Simulation summary

Formula & Symmetry & Functional & Width of the fully spin-polarized energy window below the VBM [eV] & Onset of opposite-spin states above the bottom of the conduction band [eV] \\
\hline
LiTlNpF6 & P-31c & r²SCAN+U & 1.20 & 0.25 \\
monoclinic F$_4$FeSr & C2/c & r²SCAN+U & 1.88 & 0.03 \\